First-principles data

| formula | symmetry | system | theory | remark | result |
|---|---|---|---|---|---|
| orthorhombic LaScO3 | Pnma | neutral O vacancy (5-fold site), 40-atom cell | GGA-PBEsol | - | mean outward relaxation of the nearest neighbours around the defect 0.026 Å; maximum atomic displacement in the host lattice 0.064 Å |
| B1 yttrium mononitride | - | neutral missing N atom (VN), supercell of 32 atoms, under yttrium-rich conditions | LDA | doubtful: it includes the strain energy of another functional's geometry | formation energy -0.3 eV |
| VGe₂Sb(112̄0) surface | #160 | 3.6 Å thick | PET-OMat-S (machine-learned potential) | - | E_surf 0.6 J/m² |
| TaTiRu2 | Pmma | (100) surface, 6.6 Å film | LDA | - | calculated band gap 0.0 eV |
| In4GaBi5 | I-4m2 | (100) surface, 9.6 Å film | r²SCAN | - | EA 4.1 eV |
| WCrGe₂Si₂(0 1 0) surface | #38 | 4.6 Å thick | GGA-PBE | doubtful | vacuum work function 4.5 eV |
| Ga₃AlAs₄(0 1 0) surface | #8 | 4.1 Å thick | HSE06@PBE | - | valence band maximum below the vacuum level 5.7 eV |
| MnCo₂Si | - | (110) thin film, ~8 Å thick, outermost Co replaced by Fe | GGA-PBEsol | - | average nearest-neighbor distance 2.349 Å; thickness between the outermost atoms 6.072 Å; nearest-neighbour distance from a substitution site to the rest of the slab 2.279 Å |
| TaNbP₂(112̄0) surface | #187 | 9.9 Å thick | GGA-PBE | - | vacuum work function 4.0 eV |
| rock salt zirconium mononitride(0 0 1) surface | #225 | 6.8 Å thick | optB86b-vdW | - | D(E) averaged from about 0.2 eV below to about 0.2 eV above EF 0.379 states/eV per atom |
| SnGeO₄ | #47 | - | GGA-PBEsol | - | ΔHf -1.7 eV per atom |
| HfSnSi₂O₈ | #119 | Sb dopant on a Sn site (SbSn), 1 of 4 replaced | GGA-PBE | - | a-axis length 6.630 Å; c-axis lattice parameter 6.060 Å; mean dopant-site bond length (CN = 8) 2.259 Å; ΔV_atom/V_atom 0.918 % |